Simulation summary

Crystal & Case & Functional & r_H–Br (forming bond) [Å] & Mayer bond order of the incipient H···Br bond \\
\hline
first-order saddle point on the gas-phase protolysis pathway from MoO$_2$Br$_2$ + CH$_3$CH$_2$OH to MoO$_2$(CH$_3$CH$_2$O)Br + HBr & singlet path & ωB97X-D3(BJ) & 1.58 & 0.66 \\